Computed values

Compound & Symmetry & Theory & Density [g/cc] & Energy relative to the most stable decomposition products [meV per atom] & E_coh per atom [eV/atom] & Density of states at the Fermi level [per eV per atom] \\
\hline
ZrWO4 & P-421m, tetragonal & r²SCAN & 7.79 & 65 & 7.03 & 0.06 \\